First-principles data

Compound & Space group & System & Method & Result \\
\hline
triclinic ordered Ta0.5Nb0.5C & No. 2 & neutral missing carbon atom (site 2 of 5), 32 atoms per supercell & HSE06 hybrid DFT & density of states within about 0.4 eV of the Fermi level 0.292 states/eV per atom \\
(100) orthorhombic CaSr2Ba3 surface & No. 65 & 6.6 Å thick layer & r2SCAN meta-GGA & surface energy 0.34 J/m2 \\